Simulation summary

ReSSe, 2D sheet by DFT (PBEsol) -> density of states within about 0.2 eV of the Fermi level 0.550 states/eV per atom, mean in-plane Young's modulus of the sheet 125.7 N/m